1. Sc$_{2}$AlN in P6$_{3}$/mmc, no. 194: DFT-PBEsol K$_{0}$ 112 GPa
2. ScInGaN$_{3}$ in P3m1, no. 156, neutral vacant Ga site (site 2 of 2), calculated in a cell of 36 atoms: DFT-r2SCAN total spin moment per cell 3 μB, maximum local spin moment 0.725 μB